SiH₂I₂ adsorption on clean P6_3mc ZnO(101̄0), coverage 0.75 × 10¹⁴ cm⁻², molecular state by HSE06-D3//r2SCAN+rVV10 (remark: not checked against measurements; at best metastable, as a reacted form is lower in r2SCAN+rVV10) → binding energy to the surface (negative if bound) -1.26 eV
acetic acid adsorbed on AlN(0001), with OH on three in four of the top Al atoms and H2O on the rest, coverage 1.00 per nm², intact by HSE06-D3//r2SCAN+rVV10 (remark: not checked against measurements; the slab has an unscreened polarization field; the surface is metastable, as it has a lower form; at best metastable, as a reacted form is lower in r2SCAN+rVV10) → binding energy to the surface (negative if bound) -0.89 eV
AlI₃ on N(CH₃)₂-covered, Al-terminated Al₃Ti(110) (N(CH₃)₂ coverage 3.6 nm⁻²), supercell area of 1.4 nm² by r2SCAN+rVV10//rev-vdW-DF2 (remark: the same calculation in rev-vdW-DF2 missed its lab check on clean surfaces; the layer rearranges into a higher form than its reference, and a lower one may exist) → ΔE_ads (negative for stable adsorption) -1.59 eV
CoCl₂ on Al/Co-terminated CoAl(110) with 14.3 preadsorbed Al atoms/nm², supercell area of 0.91 nm² by RPBE//rev-vdW-DF2 (remark: the same calculation in rev-vdW-DF2 missed its lab check on clean surfaces; an adsorbed state may be short-lived; it may split as it lands) → ΔE_ads (negative for stable adsorption) -3.60 eV
H₂* on rutile SnO₂(110) fluorinated with 4.7 on-top and 4.7 bridging F per nm², coverage 0.78 × 10¹⁴ cm⁻², molecular state by ωB97M-V//r2SCAN+rVV10 (remark: not checked against measurements; depends on the slab's thickness) → binding energy to the surface (negative if bound) -0.09 eV
RhF6 adsorbed on Rh(111) precovered with 9.9 F per nm², 1.01 nm² cell by optB88-vdW//rev-vdW-DF2 (remark: the same calculation in rev-vdW-DF2 missed its lab check on clean surfaces) → ΔE_ads (negative for stable adsorption) -2.74 eV, E_ads − E_ads(clean surface), positive if weaker 1.57 eV
Ru(CO)₄ on CH₃-covered, Al-terminated RuAl(100) (CH₃ coverage 5.6 nm⁻²), supercell area of 1.07 nm² by r2SCAN+rVV10//rev-vdW-DF2 (remark: the same calculation in rev-vdW-DF2 missed its lab check on clean surfaces; the layer rearranges into a higher form than its reference, and a lower one may exist) → ΔE_ads (negative for stable adsorption) -2.13 eV
SiH₃N(CH₃)₂ on Si-terminated NiSi₂(111) with 8.7 Cl atoms per nm² preadsorbed, supercell area of 1.15 nm² by rev-vdW-DF2 (remark: this method missed its lab check on clean surfaces; the surface itself rearranges) → ΔE_ads (negative for stable adsorption) -0.39 eV
(CH₃)₃CNH₂ on the Ru(0001) surface at a cod precoverage of 1.3 molecules nm⁻², 1.59 nm² cell, cod: 1,5-cyclooctadiene by optB88-vdW//rev-vdW-DF2 (remark: the same calculation in rev-vdW-DF2 missed its lab check on clean surfaces) → ΔE_ads (negative for stable adsorption) -1.35 eV
Al(N(CH3)2)2(iPr-amd) adsorbed on Al-terminated Ni2Al3(10-11), iPr-amd: N,N'-diisopropylacetamidinate by r2SCAN+rVV10//rev-vdW-DF2 (remark: the same calculation in rev-vdW-DF2 missed its lab check) → ΔE_ads (negative for stable adsorption) -2.74 eV, energy of formation from Al(s), CH₄(g), NH₃(g) and H₂(g) 7.40 eV
Pt(MeCp)Me3 adsorbed on Ge(100)-(2×1), with one OH and one H on each dimer, and every OH on the same side of the row, coverage 0.78 × 10¹⁴ cm⁻², molecular state by ωB97M-V//r2SCAN+rVV10 (remark: not checked against measurements) → binding energy to the surface (negative if bound) -0.72 eV
O₃/Ir(211) with 1.6 acac nm⁻² preadsorbed, 1.82 nm² cell, acac: acetylacetonate by r2SCAN+rVV10//rev-vdW-DF2 (remark: the same calculation in rev-vdW-DF2 missed its lab check on clean surfaces; includes a transfer of charge that depends on the cell, and is probably overstated; an adsorbed state may be short-lived; only a state on top of the layer, and a chemisorbed one may have been missed; it may split as it lands; the layer has a lower arrangement that the search missed; the search may have missed a lower arrangement of the layer) → ΔE_ads (negative for stable adsorption) -0.81 eV
Si₃H₈ adsorbed on silicon-terminated IrSi(011) (lattice axes b < a < c) with a precoverage of 8.9 Cl per nm², supercell area of 1.57 nm² by r2SCAN+rVV10//rev-vdW-DF2 (remark: the same calculation in rev-vdW-DF2 missed its lab check on clean surfaces) → ΔE_ads (negative for stable adsorption) -0.36 eV
NH2 adsorbed on a free monolayer of MoSe2, coverage 0.66 per nm², intact by r2SCAN+rVV10 (remark: not checked against measurements) → binding energy to the surface (negative if bound) -0.21 eV
atomic chlorine on the silicon-terminated (112) face of tetragonal WSi₂ precovered with fluorine at 9.6 atoms/nm², supercell area of 1.24 nm² by r2SCAN+rVV10//rev-vdW-DF2 (remark: the same calculation in rev-vdW-DF2 missed its lab check on clean surfaces; the surface itself rearranges; the layer rearranges into a higher form than its reference, and a lower one may exist; may include a further rebuilding of the surface) → ΔE_ads (negative for stable adsorption) -3.33 eV, E_ads − E_ads(clean surface), positive if weaker 0.60 eV
SiH3Cl adsorbed on Si-terminated C54-TiSi2(111) precovered with 10.3 CH3 per nm², 1.36 nm² cell by r2SCAN+rVV10//rev-vdW-DF2 (remark: the same calculation in rev-vdW-DF2 missed its lab check on clean surfaces; the surface itself rearranges; the layer rearranges into a lower form than its reference; the layer has a lower arrangement that the search missed; may include a further rebuilding of the surface) → ΔE_ads (negative for stable adsorption) -0.30 eV